Computed values

compound	space group	case	method	remark	result
trigonal BaCa2As2	P-3m1	-	DFT-PBEsol	-	static dielectric constant 16
orthorhombic SrNiPtZn2	Cmcm	-	MACE-MPA-0 (machine-learned potential)	-	volume 19 Å³/atom
ZrPd2O6	P-31m	+1% uniaxial strain along [1-100], other dimensions held	DFT-PBEsol	doubtful	mean electronic relative permittivity 10.26; long-wavelength refractive index (mean over directions) 3.203
Mg5CdPt4Au2	I4/mmm	at 5 GPa	r2SCAN+rVV10	-	volume 16 Å³/atom
tetragonal Sr2Sc2Si2O	I4/mmm	-	SevenNet-l3i5 (machine-learned potential)	-	bulk modulus 56 GPa
GaAlSe3	R3c	-	DFT-PBEsol	-	volume 21 Å³/atom
cubic Ba2RuZnO6	Fm-3m	uniaxially strained by -2% along [111]	CHGNet 0.3.0 (machine-learned potential)	not the ground state	energy relative to the unstrained cell 2.285 meV/atom; uniaxial stress, positive in tension -2.886 GPa
monoclinic AlGa3As2Sb2	C2	-	DFT-PBEsol	-	Vickers hardness (empirical estimate) 5.393 GPa; longitudinal speed of sound in a polycrystal 4.592 km/s; transverse speed of sound in a polycrystal 2.642 km/s; elastic Debye temperature 296.6 K